We ran ωB97X-V on the product complex of the gas-phase ligand exchange MoO2(C2H5)Br + Zn(C2H5)2 → MoO2(C2H5)2 + Zn(C2H5)Br (singlet) and found that its r(O–Zn) for the extra bond linking the two reactants is 2.02 Å, its Mayer bond order of the extra oxygen–zinc bond connecting the two reactant fragments is 0.37 and its sum of Hirshfeld atomic charges Σq over the fragment from reactant 1 is -0.15 e.